the gas-phase reaction Al(dmap)I2 → Al(dmap)I + I (dmap: 1-dimethylamino-2-propoxide) was studied in PBE0-D3(BJ) (remark: not checked against measurements), where its reaction enthalpy at 298 K equals 358.2 kJ/mol and its reaction entropy at 298 K and 1 bar equals 141 J/(mol K). Within ωB97M-V//PBE0-D3(BJ), the gas-phase reaction MoH2Cp2 → MoCp2 + H2 (remark: not checked against measurements) is found to have a reaction enthalpy at 298 K of 105.7 kJ/mol. the gas-phase reaction ZrCp(NMe2)3 + HF → ZrCpF(NMe2)2 + HNMe2 was studied in r2SCAN-D4//PBE0-D3(BJ) (remark: not checked against measurements), where its reaction enthalpy at 298 K equals -124.7 kJ/mol. Within CCSD(T)//ωB97X-D3(BJ), the formation of CuH(NH2)I from CuI and NH3 by gas-phase oxidative addition (remark: the same calculation in ωB97M-V missed its lab check on transition metals' reaction enthalpies; a large T1 diagnostic; a species has a lower, rearranged form; a species is a high-lying triplet, not what would really form) is found to have a reaction enthalpy at 298 K of 217.7 kJ/mol. Within PBE0-D3(BJ)//ωB97X-D3(BJ), the gas-phase ligand exchange MoO2F2 + Al(CH3)2Cl → MoO2ClF + Al(CH3)2F (remark: not checked against measurements) is found to have a reaction enthalpy at 298 K of -22.3 kJ/mol. Within ωB97M-V//PBE0-D3(BJ), the gas-phase reaction Ta(CH3)3Cl2 → Ta(CH2)(CH3)Cl2 + CH4 (remark: not checked against measurements) is found to have a reaction enthalpy at 298 K of 64.1 kJ/mol. Within PBE0-D3(BJ), the gas-phase reaction SeH(NMe2) → Se + HNMe2 (remark: not checked against measurements) is found to have a reaction enthalpy at 298 K of 131.5 kJ/mol and a reaction entropy at 298 K and 1 bar of 129 J/(mol K). Within r2SCAN-D4//ωB97X-D3(BJ), the gas-phase oxidative addition Ir(C2H4)(acac) + HCl → IrH(C2H4)(acac)Cl (acac: acetylacetonate) (remark: the same calculation in ωB97M-V missed its lab check on transition metals' reaction enthalpies) is found to have a reaction enthalpy at 298 K of -211.4 kJ/mol. Within PBE0-D3(BJ)//ωB97X-D3(BJ), the gas-phase protolysis Cu(Me-amd) + HCOOH → Cu(HCOO) + HMe-amd (HMe-amd: N,N'-dimethylacetamidine, Me-amd: N,N'-dimethylacetamidinate) (remark: the same calculation in ωB97M-V missed its lab check on transition metals' reaction enthalpies) is found to have a reaction enthalpy at 298 K of -29.5 kJ/mol. Within PBE0-D3(BJ), the gas-phase reaction SeH(NEtMe) → SeH2 + MeN=CHMe (remark: not checked against measurements) is found to have a reaction enthalpy at 298 K of 9.5 kJ/mol and a reaction entropy at 298 K and 1 bar of 159 J/(mol K). the gas-phase reaction MoO2Br2 + Si(OH)(OSiH3)3 → MoO2(OH)Br + SiBr(OSiH3)3 (second reactant: a molecular model of a lone silanol; surface modeled: silica) was studied in PBE0-D3(BJ)//ωB97X-D3(BJ) (remark: not checked against measurements), where its reaction enthalpy at 298 K equals 43.5 kJ/mol. the gas-phase reaction Al(iPr)3 + NH3 → Al(iPr)2(NH2) + C3H8 was studied in PBE0-D3(BJ) (remark: not checked against measurements), where its reaction enthalpy at 298 K equals -114.0 kJ/mol and its reaction entropy at 298 K and 1 bar equals 5 J/(mol K).